1. amorphous In-Ga oxide (In:Ga = 1:5), mean spectrum of 8 random O atoms, defect-free, quenched sample 5, 1 eV broadening, energy scale calibrated to ZnO's measured peak: r²SCAN with a full core hole (remark: such values missed their lab check; a learned potential made the glass) O K-edge absorption onset at a cross section of 0.25 Mb 532.67 eV, spectral centroid E_c of the oxygen K-edge absorption in the range 528 to 548 eV 538.82 eV, X-ray absorption peak energy E_p (O K edge, 1st of 2 peaks) 534.5 eV, E_peak (O K-edge XAS, 2nd of 2 peaks) 537.8 eV
2. amorphous In-Ga-O with In:Ga = 2:1, O atom (neighbours Ga at 2.04 Å (which has 6 O), In at 2.12 Å (5 O), In at 2.19 Å (6 O), In at 2.26 Å (7 O)), non-defective cell, melt-quench realization 2, spectrum broadened by 1 eV, photon energies calibrated using the experimental ZnO peak: r²SCAN with half a core hole (remark: such values missed their lab check; a learned potential made the glass) O K-edge absorption onset at a cross section of 0.25 Mb 532.00 eV, spectral centroid E_c of the oxygen K-edge absorption in the range 528 to 548 eV 538.34 eV, X-ray absorption peak energy E_p (O K edge, 1st of 3 peaks) 534.3 eV, E_peak (O K-edge XAS, 2nd of 3 peaks) 539.0 eV, O K-edge absorption peak energy (3rd of 3 peaks) 540.8 eV